First-principles data

* monoclinic NaRe3O2N4 (No. 15), no spin: r2SCAN meta-GGA formation energy -0.68 eV per atom
* orthorhombic CrF4 (No. 44): r2SCAN+U formation energy -2.57 eV per atom [lab value: CrF4 (phase not stated): formation enthalpy -286.5 kcal/mol (298 K)]
* monoclinic CuFe3O6 (No. 4): r2SCAN meta-GGA formation energy -1.37 eV per atom
* pyrite-type PtBi2: DFT (PBE) formation energy -0.23 eV per atom
* orthorhombic MnCoB (No. 51): r2SCAN meta-GGA formation energy -0.28 eV per atom
* monoclinic Eu2(SO4)F2 (No. 15): r2SCAN+rVV10 formation energy -3.00 eV per atom
* tetragonal SrNi2Ga2 (No. 139): r2SCAN meta-GGA formation energy -0.39 eV per atom
* Rb3ZrBBr10 (R3m): r2SCAN meta-GGA formation energy -1.52 eV per atom
* orthorhombic Sr4Fe4O11 (No. 47): r2SCAN meta-GGA formation energy -2.31 eV per atom
* BaReO3 (C2/m), no spin: r2SCAN meta-GGA formation energy -2.36 eV per atom
* VMnBe4 (F-43m): DFT (PBE) formation energy -0.31 eV per atom
* GeSi2O6 (C2/c): r2SCAN meta-GGA formation energy -2.58 eV per atom